Computed values

At the PBEsol+D3 level, MgZnIn2Si2N6 (space group P1, No. 1) (remark: doubtful: it includes the strain energy of another functional's geometry) shows a mixing enthalpy with respect to Cc ZnInSiN3 and Cc MgInSiN3 of 0.838 meV/atom.